When a surface O atom (bonded to 2 Zn, and to Zn of the adsorbate; 0.3 Å above the adsorbate-free surface's top heavy atom) beside the adsorbed product of the step O-ZnEt* + OH → O-Zn(OH)* + Et (earlier: ZnEt2 binds at O-H and loses Et as C2H6) on hydroxylated wurtzite ZnO(0001), with 5.6 bridging OH per nm² (coverage 0.92 per nm²) is calculated with r²SCAN ΔSCF on r²SCAN+rVV10 geometries (remark: its lab check passed, but had no case like this; the slab has an unscreened polarization field; the slab's own field lowers the top's lines by roughly 0.2 eV against the substrate's; the product may have lower forms), the core-level O 1s binding energy (from the vacuum level of the adsorbate-free surface, calibrated to one measured line) is 532.29 eV, the core-level O 1s binding-energy shift (relative to the substrate's own line) is -0.98 eV and the initial-state part of the O 1s shift (relative to the substrate's own line) is -0.98 eV. When Cu(hfac)(vtms) adsorbed on Al/Cu-terminated η2-CuAl(001) (axes b < c < a) (hfac: hexafluoroacetylacetonate, vtms: vinyltrimethylsilane, SiC5H12) is calculated with RPBE//rev-vdW-DF2 (remark: the same calculation in rev-vdW-DF2 missed its lab check), the adsorption energy (negative if bound) is -1.26 eV and the formation energy (against Cu(s), CH4(g), SiH4(g), H2O(g), HF(g) and H2(g)) is 13.87 eV. We ran HSE06 on r²SCAN geometries on an O atom (bonded to 3 In; 3.62 Å from the defect) at interstitial H (charge +1; as a hydroxyl; nearest metals In at 2.5 Å, In at 2.6 Å, In at 2.6 Å, In at 3.0 Å and In at 3.4 Å) in In2O3 in the amorphous phase (remark: such values missed their lab check; a learned potential made the glass) and found that its quadrupole coupling C_Q of ¹⁷O is 5.13 MHz. We ran DD-PBE0 on HSE06 geometries on B on N's site in BN in F-43m (charge +3, spin 1/2, about C1 symmetry, nucleus: N with 4 B at 1.55 to 1.58 Å, 2.02 Å from the atom with the most spin) (remark: this charge is never the stable one) and found that its isotropic ¹⁴N hyperfine coupling a is 30.0 MHz, its axial ¹⁴N hyperfine coupling b (A∥ = a + 2b) is 6.54 MHz, its quadrupole coupling eQVzz/h of ¹⁴N is 0.80 MHz and its net spin on the atom (in its Voronoi cell) is 0.108 electrons. We ran r²SCAN+rVV10 on a C atom (in C8H25N4Sn; bonded to 3 H and N; C-N 1.45 Å; one of 6 alike) of reacted Sn(NMe2)4 (turned into C8H25N4Sn (with H from the slab, on Hf and O)) on HfO2(-111) (monoclinic, hydroxylated, 2.3 terminal OH + 2.3 bridging OH + 2.3 H2O per nm²) (adsorbed at a surface density of 0.76 × 10¹⁴ per cm²) (remark: other products may be lower) and found that its shortest bond length C-H is 1.09 Å, its longest bond length C-H is 1.10 Å and its height above the adsorbate-free surface's top heavy atom is 2.2 Å. When an In atom (bonded to 6 O; 3.29 Å from the defect) at an O vacancy with one H 2.4 Å away (charge -1; as H on metal; the missing O was bonded to 3 In and 1 Ga; the metals nearest to the vacant site are Ga at 1.4 Å, In at 1.9 Å, In at 2.1 Å, In at 2.5 Å and Ga at 3.4 Å) in InGaZnO4 in the amorphous phase is calculated with DFT-r2SCAN (remark: such values missed their lab check, which had only other elements; a learned potential made the glass; it may ionize in a larger cell; metals trap two of the electrons, and in HSE06 such forms are almost never as stable as charge +1), the quadrupole coupling C_Q of ¹¹⁵In is 235 MHz and the field-gradient asymmetry η is 0.87. When the gas-phase ion-pair formation e⁻ + MgH(NEt2) → MgH⁻ + NEt2⁺ (rearranged) + e⁻ is calculated with CCSD(T)//ωB97X-D3(BJ) (remark: not checked against measurements), the thermochemical threshold energy at 0 K is 7.42 eV. We ran DFT-r2SCAN on In substituting for Cd at the Te core of a 30° Shockley partial in CdTe (cadmium telluride) in F-43m (b = (1/6)⟨112⟩, line along ⟨110⟩, gliding on (111), most stable core structure found, 18.5 Å of dislocation line per defect) (remark: this method missed its lab check in Si; includes the potential of a charged line, which depends on the cell) and found that its binding energy to the dislocation (positive if they attract, charge +1) is 0.49 eV. We ran DFT-PBEsol on S substituting for W at a ⟨100⟩ edge dislocation in W (tungsten) in Im-3m (b = ⟨100⟩, line direction ⟨011⟩, slip plane (011), defect spacing of 8.9 Å along the line) and found that its distance from S to its nearest atom (in the bulk) is 2.49 Å and its Löwdin charge of S (in the bulk) is 0.04 e. When diffusion of the Mg_Y-Va_Y complex in cubic yttria in Ia-3 (path: the lowest for long-range travel, charge -4) is calculated with DFT-r2SCAN (remark: the pair may not be bound; a rival form or path lies close; not checked against measurements), the migration volume (positive if pressure raises the barrier) is -4.2 Å³, the slope of the migration barrier with tensile biaxial strain in the (001) plane (minimum over orientations) is -37 meV/%, the slope of the migration barrier with tensile biaxial strain in the (001) plane (maximum over orientations) is 191 meV/%, the slope of the migration barrier with tensile strain under uniaxial stress along [110] (minimum over orientations) is -52 meV/% and the slope of the migration barrier with tensile strain under uniaxial stress along [110] (maximum over orientations) is 104 meV/%. We ran DFT-r2SCAN on a freestanding 3.02 nm thick membrane with (0001) surface orientation, made of MoP (molybdenum phosphide) in P-6m2 (19-atomic-layer slab, Mo termination on both surfaces, ordered O overlayer adsorbed on the upper one at a coverage of 5.5 atoms/nm², 300 K, current ∥ [11-20]) (remark: not checked against measurements) and found that its ballistic conductance per width is 21.0 G₀/nm, its ballistic conductance per cross-sectional area is 0.538 ×10¹⁵ S/m², its ratio to the bulk's ballistic conductance per area is 0.897, its ratio to the bulk's conductivity (at the same constant relaxation time) is 0.633 and its ratio to the clean film's ballistic conductance (along the same crystal direction) is 0.941. When a free-standing 0.58 nm diameter [100] nanowire of HfSi2 in Cmcm (6 atoms per repeat, as Hf2Si4) is calculated with PBEsol on rescaled r²SCAN geometries (remark: not checked against measurements), the excess energy over the bulk crystal (0 K) is 1.613 eV/atom and the excess energy per nominal surface area (0 K) is 2.35 J/m².